According to r²SCAN, VIr3 (Pm-3m) has a mean density of states in a window of roughly ±0.4 eV centred on E_F of 0.599 states/eV per atom.

At the HSE level, the (11-20) surface plane of trigonal InAlPSb (P3m1, no. 156) (8.5 Å film) shows a nearest-neighbor distance averaged over all atoms of 2.509 Å, a geometric slab thickness excluding atomic radii of 7.662 Å and a shortest nearest-neighbor distance of 2.297 Å.

According to PET-MAD-S 1.6 (machine-learned potential), the (001) surface of Zr2Sn (I4/mmm) (14.3 Å film) has a surface energy per unit area of 2.18 J/m^2.

According to GGA-PBEsol, a silicon atom occupying an arsenic lattice site (Si(As)) in rhombohedral InGa3P3As (R3m, no. 160) (1 in 4) has a ΔE_sub of 1.06 eV.

According to HSE12, a bismuth atom occupying a selenium lattice site (Bi(Se)) (site 2 of 4) in a sheet of WMo2Se4Te2 (1 in 12) (remark: doubtful) has an E_vac − E_CBM of 4.93 eV.

At the HSEsol+SOC level, the (010) surface plane of monoclinic BaSI (C2/m, no. 12) (6.4 Å film) (remark: doubtful: it includes the strain energy of another functional's geometry) shows a surface energy per unit area of 0.23 J/m^2.

At the HSE12s level, the (001) surface plane of monoclinic RhTaO4 (P2/c, no. 13) (5.1 Å film) shows a computed E_gap of 2.31 eV.

According to HSEsol, the (100) surface plane of tetragonal Y2Ge3N4O3 (P-421m, no. 113) (11.7 Å film) has an ionization potential of 6.13 eV.

According to GGA-PBEsol, rhombohedral V2CoNiSi2 (R-3m, no. 166) has a mean atomic volume of 13.4 Å³/atom.

According to GGA-PBEsol, the (100) surface plane of monoclinic Ta2Mo (C2/m, no. 12) (4.0 Å film) has a surface energy per unit area of 3.20 J/m^2.

At the r2SCAN+D3(BJ) level, a 2D slab of monoclinic SnGeBi4Se8 (Cm, no. 8) (1 layer) shows a formation energy per atom of -0.34 eV atom⁻¹.

According to SOGGA, the (110) surface plane of tetragonal Ti2RuNi2Al5 (P4/mmm, no. 123) (8.2 Å film) has a work function Φ of 4.43 eV.

According to r2SCAN+D3(BJ), a sulfur atom occupying a nitrogen lattice site (S(N)) (4-fold site) in tetragonal Nb4N5 (I4/m, no. 87) (1 in 20) has a mean density of states in a window of roughly ±0.4 eV centred on E_F of 0.297 states/eV per atom.

According to DFT-LDA, trigonal WSi2C3 (P3m1, no. 156) has a mean density of states in a window of roughly ±0.4 eV centred on E_F of 0.304 states/eV per atom.

At the GGA-PBEsol level, S substituting for O (site 2 of 4) in InCuGa2O4 (P-1) (1 in 16) (remark: doubtful: it relaxed to a cell whose proportions differ from the given one's by over 8%) shows a mean density of states in a window of roughly ±0.4 eV centred on E_F of 0.099 states/eV per atom.

According to PBEsol+U, the (001) surface plane of monoclinic TiMnO4 (P2/c, no. 13) (4.9 Å film) (remark: not the ground state) has a maximum site-projected spin moment of 3.016 μB.